Calculated properties

DFT-r2SCAN predicts that Hf4MnTa4Ti7 in P-43m (in the Hf4Ta4MnRu7 lattice) has a density of states within about 0.4 eV of the Fermi level of 1.363 states/eV per atom.
DFT-PBEsol predicts that Ge2HfO8Zr in P-42m (remark: doubtful) has a hole mass (harmonic mean over directions) of 1.547 m_e.
DFT-HSE06 gives In2Ga5As6Sb in R3m a calculated smallest direct gap of 0.318 eV.
DFT-PBEsol gives Al2B2Ru3 in Cmmm a bulk modulus of 250 GPa.
PBEsol+U gives Cu2FeS4Si in Pmn21 (up-down-up-down spin configuration) a net moment of 0.0 μB/atom.
DFT-r2SCAN predicts that Hg2Pb3Se2Te3 in Immm has a lattice constant a of 4.322 Å, a lattice constant b of 6.465 Å, a lattice constant c of 21.75 Å, a density of 8.543 g/cm³ and a mean distance to the nearest neighbour of 2.986 Å.
DFT-PBEsol gives CaCoP2Rh in I-4m2 (+1.5% biaxial strain in (100), no Poisson relaxation) a mean distance to the nearest neighbour of 2.446 Å, a shortest distance from Ca to its first shell of neighbours of 3.017 Å and a longest distance from Ca to its first shell of neighbours of 3.129 Å.
WC gives Cl4GeRb2 in C2/m (in the Rb2SnCl4 lattice) a calculated band gap of 2.4 eV.